crystal & space group & case & method & remark & result \\
\hline
platinum silicide & No. 62 & migration of a lattice Pt atom into a neighboring V_Pt site, jump vector (-0.5, 0, 0.12) in fractional coordinates, jump length 2.87 Å & r2SCAN & not checked against measurements; the crystal distorts easily, so it may depend on the cell & energy barrier 2.26 eV \\
an isolated pair of neutral K and Ru atoms & - & lowest electronic state found, relative to the separate atoms & scalar-relativistic CCSD(T) & not checked against measurements & interaction energy (1.3 Å apart) 31.03 eV; interaction energy (1.4 Å apart) 19.92 eV; interaction energy (1.5 Å apart) 12.42 eV; interaction energy (1.6 Å apart) 7.586 eV; interaction energy (2 Å apart) 1.121 eV; interaction energy (2.2 Å apart) 0.125 eV \\